First-principles data

[r2SCAN+rVV10] α-cristobalite SiO2(101) with 4.9 single silanols per nm², band of the scissor of CH2 bonded to C and N (mixed with the antisymmetric deformation of CH3 bonded to C; 2 modes per cell) at the reacting site after the step O-SiMe3* + SiH2(NEt2)2 → O-SiH2(NEt2)* + SiMe3(NEt2) (earlier: SiMe3(NMe2) binds at O-H and loses NMe2 as HNMe2), 1.6 nm² cell (remark: the product may have lower forms): fraction of the band's vibrational character from the assigned motion = 51 %
[r2SCAN+rVV10] bare p(2x2) Ge(100) slab with buckled Ge–Ge dimers, band of the umbrella of CH3 bonded to C (mixed with the wag of CH2 bonded to C and N; 4 modes per cell) at the reacting site after the step Hf(NEtMe)4 → Hf(NEtMe)3* + NEtMe*, 1.3 nm² per periodic cell (remark: the product may have lower forms): fraction of the band's vibrational character from the assigned motion = 69 %
[r2SCAN+rVV10] (0001)-oriented α-Al2O3 with a hydroxylated surface (15.3 bridging OH sites/nm²), band of the bend of CH bonded to two C and Ru (mixed with the wag of CH2 bonded to two C; the 3rd highest in wavenumber of 7 such; one mode per cell) at the reacting site after the step Ru(chd)(CO)3 → Ru(chd)(CO)2* + CO (chd = 1,3-cyclohexadiene), 1.4 nm² per periodic cell (remark: the product may have lower forms): fraction of the band's vibrational character from the assigned motion = 69 %
[r2SCAN+rVV10] adsorbate-free Ir(111), band of the skeletal bend at C bonded to Co, Ir and O (mixed with the symmetric Co-C stretch of CH bonded to two C and Co; skeletal bend at Ir bonded to C, Co and 9 Ir; the 3rd highest in wavenumber of 3 such; one mode per cell) at the reacting site after the step CoCp(CO)2 → Co(C5H5)(CO)* + CO*, 1.0 nm² per periodic cell (remark: the product may have lower forms): fraction of the band's vibrational character from the assigned motion = 28 %
[r2SCAN+rVV10] adsorbate-free Rh(111), band of the bend of CH bonded to two C and Rh (mixed with the C-C stretch of CH bonded to two C and Rh; the 3rd highest in wavenumber of 6 such; 2 modes per cell) at the reacting site after the step RuCp2 → Ru(C5H5)* + C5H5*, 1.0 nm² per periodic cell (remark: the product may have lower forms): fraction of the band's vibrational character from the assigned motion = 71 %
[r2SCAN+rVV10] OH-covered monoclinic HfO2(-111) (2.3 terminal OH nm⁻², 2.3 bridging OH nm⁻²), band of the twist of CH2 bonded to C and Si (mixed with the rock of CH3 bonded to C; the lower in wavenumber of 2 such; one mode per cell) at the reacting site after the step O-H* + Si(nPr)Cl3 → O-Si(nPr)Cl2* + HCl, 1.3 nm² per periodic cell (remark: the product may have lower forms): fraction of the band's vibrational character from the assigned motion = 47 %
[r2SCAN+rVV10] bare Al(111), band of the torsion of CH3 bonded to N (3 modes per cell) at the reacting site after the step Hf(NMe2)4 → Hf(NMe2)3* + NMe2*, 1.1 nm² cell (remark: the product may have lower forms): fraction of the band's vibrational character from the assigned motion = 56 %